Calculated properties

W2Si3Ge (space group Amm2), -1.2% uniaxial strain along [100]; DFT (PBEsol); atomic volume 13.7 Å³/atom
C2N2SeTe2 (space group Pnma), at p = 1 GPa; rVV10; atomic volume 23.1 Å³/atom